DFT results

PET-OMAD-S (machine-learned potential) gives Y5Sc3As7P (R3m) a V/N of 22.1 A^3/atom. DFT-r2SCAN predicts that AuAgSn2 (P2_1/m) has a V/N of 22.2 A^3/atom.